Computed values

Crystal & Symmetry & System & Method & Result \\
\hline
Zr6ZnSb2 & P-62m & - & r²SCAN & volume 22.0 Å³ per atom \\
Zr$_3$CdC & #63 & - & PBEsol & density of states within about 0.2 eV of the Fermi energy 0.750 states/eV per atom \\
Li$_6$TaBiO$_8$ & #42 & under uniaxial strain of -3% in the [010] direction & PBEsol & electron band mass 1.00 m₀ \\
Fe$_2$Pd$_9$Cu & #123 & - & mTASK & magnetization M 0.84 μB per atom \\